## ZrTi2Cr2N5 (R3m), Ni substituting for Cr (site 1 of 2), 1 in 8
GGA-PBEsol results
density of states within about 0.4 eV of the Fermi level: 0.511 states/eV per atom
largest spin moment on one atom: 2.042 μB

## ZrMo$_2$ (I4$_1$/amd), substitutional scandium on the zirconium site, 12.5% Sc doping, -0.8% biaxial strain in the (001) plane
GGA-PBEsol results
density of states within about 0.4 eV of the Fermi level: 0.658 states/eV per atom

## W$_4$SeTe$_7$ (Pm)
PBE+D3(BJ) results
density of states within about 0.4 eV of the Fermi level: 0.287 states/eV per atom

## Nb$_3$C$_2$I (P-3m1)
LDA results
density of states within about 0.4 eV of the Fermi level: 0.465 states/eV per atom

## Ga$_6$N$_5$P (P3m1)
r²SCAN results
density of states within about 0.4 eV of the Fermi level: 0.036 states/eV per atom

## Ti$_3$TaAl$_8$ (Imm2), neutral aluminum vacancy (site 4 of 8), 24-atom simulation cell
GGA-PBEsol results
density of states within about 0.4 eV of the Fermi level: 0.506 states/eV per atom

## Zr$_2$TiSe$_6$ (C2/m)
r2SCAN+D3(BJ) results
density of states within about 0.4 eV of the Fermi level: 0.134 states/eV per atom

## CaPd$_2$Ge$_2$ (I4/mmm), substitutional lead on the germanium site, 1 of 10 replaced
LDA results
density of states within about 0.4 eV of the Fermi level: 0.459 states/eV per atom